Simulation summary

At the r2SCAN level, Pd5CoSe4 (space group I222, #23) shows a cell volume per atom of 16.8 Å³/atom.
At the r2SCAN level, AlFeSi (space group P4/nmm, #129) shows a bulk modulus B of 132 GPa.
At the r2SCAN+rVV10 level, SmBiMoO5 (space group P4/m) (remark: 4f moments left out; the magnetic order is undecided) shows a maximum magnetic moment on an individual atom of 0.33 μB and a magnetization of 0.00 T.
According to r2SCAN, a (11-1) slab of RuFeSr2O6 (space group C2/m, #12) has a surface energy σ of 1.28 J m⁻².
At the r2SCAN level, a (110) slab of Au3Os5Ta24 (space group Im-3, #204) shows a surface energy σ of 3.13 J m⁻².
At the G0W0 with spin-orbit coupling level, AsS2 (space group P21, #4) shows a computed band-gap energy of 2.36 eV.
According to r2SCAN+U, Pr2NaCl6 (space group P42/m, #84) has a theoretical density of 3.85 g cm⁻³.
According to r2SCAN, HfCoYN3 (space group Pmmn, #59) has a computed band-gap energy of 0.17 eV.
At the r2SCAN level, AlInSr2O5 (space group P21/c, #14) shows a net spin moment of 0.00 μB/atom.
At the r2SCAN level, RhNiSe4 (space group Pca21, #29) shows a bulk modulus B of 91 GPa.
At the r2SCAN level, a (110) slab of MoN (molybdenum mononitride) (space group Pm-3m, #221) shows a work function φ of 4.09 eV. Measurements on MoN (phase not stated) find a work function of 5.33 eV (capacitor top electrode material).
According to r2SCAN+rVV10, Cm4CN (space group P4122) has a theoretical density of 12.41 g cm⁻³, a signed distance to the hull of all other phases (positive above) of 35 meV atom⁻¹, a crystal binding energy relative to isolated atoms of 5.48 eV per atom and a density of states at the Fermi level of 0.32 per eV per atom.
At the r2SCAN+rVV10 level, Si(SO4)2 (space group R-3) shows a shear modulus G of 47.8 GPa and an elastic modulus of 103 GPa.
At the r2SCAN level, TiHf2O6 (space group C2/c, #15) shows a computed band-gap energy of 3.52 eV.
At the r2SCAN level, TiGa2ZnO6 (space group I212121, #24) shows a formation energy per atom of -2.36 eV per atom.
At the r2SCAN level, GdInO2 (space group P-1) (remark: the magnetic order is undecided) shows a maximum magnetic moment on an individual atom of 6.86 μB, a magnetization of 0.00 T, a spin polarization ratio at the Fermi energy (absolute value) of 5 % and a lowest energy among non-FM spin configurations, referenced to FM of -3 meV per magnetic atom.
At the r2SCAN level, W2CuO6 (space group P21/c, #14) shows a theoretical density of 7.44 g cm⁻³, a signed distance to the hull of all other phases (positive above) of 77 meV atom⁻¹, a crystal binding energy relative to isolated atoms of 6.08 eV per atom and a density of states at the Fermi level of 0.10 per eV per atom.
At the r2SCAN level, ScAgCs2F6 (space group Fm-3m, #225) shows a net spin moment of 0.00 μB/atom.
At the r2SCAN+U level, TiFe3O6 (space group Cm, #8) shows a bulk modulus B of 150 GPa.
According to r2SCAN, Au3Ir2 (space group P2/m, #10) has a cell volume per atom of 16.2 Å³/atom.
According to r2SCAN, Ru2Ba3P4 (space group C2/c, #15) has a cell volume per atom of 26.2 Å³/atom.
According to r2SCAN, InFeO3 (space group R32, #155) has a shear modulus G of 72 GPa and an elastic modulus of 192 GPa.
At the r2SCAN level, Al3SrGe2 (space group C2/m, #12) shows a cell volume per atom of 22.2 Å³/atom.
According to r2SCAN, WScC (space group Pmmn, #59) (ISPIN = 1) has a formation energy per atom of -0.30 eV per atom.
At the r2SCAN+U level, Mn13O16(PO4)2 (space group I212121) shows a maximum magnetic moment on an individual atom of 4.23 μB, a magnetization of 1.48 T and a lowest energy among non-FM spin configurations, referenced to FM of 7 meV per magnetic atom.
At the r2SCAN level, AlY3N4 (space group I4/mmm, #139) shows a net spin moment of 0.00 μB/atom.
At the r2SCAN level, Al8Fe4Ac (space group I4/mmm, #139) shows a formation energy per atom of -0.27 eV per atom.
According to r2SCAN+U+rVV10, SnTiFeO6 (space group P-1, #2) has a theoretical density of 5.08 g cm⁻³ and a signed distance to the hull of all other phases (positive above) of 70 meV atom⁻¹.
According to r2SCAN+U+rVV10, SnMnMg2O6 (space group C2/m, #12) has a theoretical density of 4.84 g cm⁻³ and a signed distance to the hull of all other phases (positive above) of 80 meV atom⁻¹.
According to r2SCAN, SrCaSc2O5 (space group P212121) has a net spin moment of 0.00 μB/atom.
According to r2SCAN, a (111) slab of Cs2SiF6 (cesium silicofluoride) (space group Fm-3m, #225) has a surface energy σ of 0.12 J m⁻².
At the r2SCAN level, AuCuGe (space group Cmcm, #63) shows a theoretical density of 11.82 g cm⁻³, a signed distance to the hull of all other phases (positive above) of 179 meV atom⁻¹, a crystal binding energy relative to isolated atoms of 3.59 eV per atom and a density of states at the Fermi level of 0.29 per eV per atom.